Calculated properties

When a C atom (bonded to 3 H and N; one of 4 alike) of intact adsorbed SiMe2(NMe2)2 on pristine iridium (111) substrate (adsorbed at an areal density of 0.98/nm²) is calculated with r2SCAN ΔSCF on r2SCAN+rVV10 geometries (remark: not checked against measurements), the C 1s core-level shift (CLS) referenced to C with 3 H and one N as neighbors in the free SiMe2(NMe2)2 molecule, with the adsorbate-free substrate's work function added is 0.09 eV, the initial-state part of the C 1s shift (relative to C bonded to 3 H and N in gaseous SiMe2(NMe2)2, after adding the adsorbate-free surface's work function) is 2.46 eV and the final-state (screening) part of the C 1s shift (relative to C bonded to 3 H and N in gaseous SiMe2(NMe2)2, after adding the adsorbate-free surface's work function) is -2.37 eV.
When the reaction O-H* + EtI → O-C2H5* + HI (EtI = iodoethane) on OH-terminated amorphous SiO2 (4.1 OH nm⁻²) (A = 1.45 nm², P = 10 Pa) is calculated with transition-state theory on r2SCAN+rVV10 (remark: this method missed its lab check on sticking probabilities; one patch of a glass that a learned potential made; the slab has a lower form), the log10(r_net / s⁻¹) per site at 150 °C, competing reactions neglected is -14.6, the log10(r_net / s⁻¹) per site at 250 °C, competing reactions neglected is -11.7, the log10(r_net / s⁻¹) per site at 350 °C, competing reactions neglected is -9.7 and the log10(r_net / s⁻¹) per site at 450 °C, competing reactions neglected is -8.2.
When an isolated Mo adatom on one Ir layer pseudomorphic with Cu(111) is calculated with r2SCAN+rVV10 (remark: the added element's arrangement is assumed), the closest Ir separation at the diffusion saddle point (lowest-barrier hop) is 2.35 Å, the adatom height at the transition state of the easiest hop, relative to the clean surface's outermost atom is 2.10 Å, the Bader charge at the transition state of the lowest-barrier hop is 0.86 e and the adatom local spin magnetic moment, magnitude, by Hirshfeld analysis at the saddle of the minimum-barrier hop is 0.00 Bohr magnetons.
When an oxygen interstitial defect (O_i) in wurtzite InN is calculated with r2SCAN with HSE06 band edges (remark: a lower state may be missing; a further charge may be stable; this method missed its lab check), the lower limit of the stable charge states is 0.00 e.
When germanium in place of an titanium atom in amorphous Ti42C17N41 (average over sites) is calculated with DFT-r2SCAN (remark: a learned potential made the glass), the net Bader charge of Ge is 1.60 e, the Bader region volume of the Ge atom is 10.2 Å3, the magnetic moment of the germanium atom, m(Ge) is 0.0 Bohr magnetons and the distance between Ge and the closest atom is 1.86 Å.
When an F atom (bonded to Hf of the surface; accepting an H bond from O) of reacted HF (split into F (on Hf) and H (on O)) on monoclinic HfO2(-111) hydroxylated to 2.3 bridged and 2.3 terminal OH groups/nm² (adsorbed at an areal density of 0.76/nm²) is calculated with PBEsol ΔSCF on r2SCAN+rVV10 geometries (remark: its lab check passed, but had no case like this; other products may be lower), the F 1s XPS peak position on a binding-energy scale zeroed at the adsorbate-free surface's vacuum level and calibrated with one measured line is 689.49 eV.
We ran transition-state theory on rev-vdW-DF2//r2SCAN+rVV10 on bis(ethylcyclopentadienyl)ruthenium adsorbed on a full inhibitor layer of benzotriazole (bound by benzotriazole → C6H4N3* + ½ H2; 5.0 per nm²) on clean (100)-oriented TiN surface (A = 1.78 nm², P = 10 Pa) (remark: not checked against measurements; with estimated vibrations) and found that its log10 of the equilibrium fractional coverage by the intact molecule at 250 °C, ignoring reactions is -9.2.
When a carbon interstitial defect (C_i) in β-Si3N4 (charge-state-specific ground-state geometry) is calculated with DFT-r2SCAN (remark: not checked against measurements), the relaxation volume for q = -2, EF at the VBM is 8.0 Å3, the relaxation volume at charge -2, Fermi level at the bottom of the conduction band is 3.4 Å3, the dE_f/dε_∥ ((001) biaxial strain, tension positive, charge state -2, EF = E_VBM) is -102 meV/%, the lowest slope of formation energy vs. tensile strain among defect orientations, uniaxial stress along [100], charge -2, Fermi level at the valence band maximum is -179 meV/% and the maximum strain derivative of the defect formation energy over orientations, uniaxial tension along [100], charge state -2, Fermi level at the VBM is 83 meV/%.
When the gas-phase reaction H2O → OH + H is calculated with RPBE//PBE0-D3(BJ) (remark: not checked against measurements), the enthalpy change for the reaction at 298 K is 474.0 kJ mol⁻¹.
When H at an interstitial site in low-density amorphous InGaZnO4, ρ = 5.53 g cm⁻³ (168-atom model no. 5) is calculated with r2SCAN + transition-state theory (remark: a learned potential made the glass; the activation energy is too high, to judge by measurements), the diffusion activation energy of the defect (charge state +1, 100–400 °C) is 1.40 eV and the log10 of the diffusion pre-exponential factor D0 in cm²/s, charge state +1, 100 to 400 °C is -1.8.
We ran transition-state theory on rev-vdW-DF2//r2SCAN+rVV10 on ZrCl4 adsorbed on a full inhibitor layer of (dimethylamino)trimethylsilane (bound by SiMe3(NMe2) → SiC5H14N* + ½ H2; 2.0 per nm²) on bare W(110) (1.48 nm² cell, gas at 10 Pa) (remark: not checked against measurements; the inhibitors move aside, over an unknown barrier; with estimated vibrations) and found that its log10 of the equilibrium fractional coverage by the intact molecule at 250 °C, ignoring reactions is -0.5.
We ran HSE06 on r2SCAN+rVV10 geometries on polar orthorhombic (Pca21) Hf0.5Zr0.5O2 with Si on 6.25% of the cation sites (clamped to the polar phase's (001) plane at 0% biaxial strain, in its own lowest orientation, one quasi-random Hf15Zr15Si2O64 cell) (remark: not checked against measurements; the monoclinic phase is strongly distorted) and found that its ΔE relative to the m-phase film is 42.9 meV per formula unit.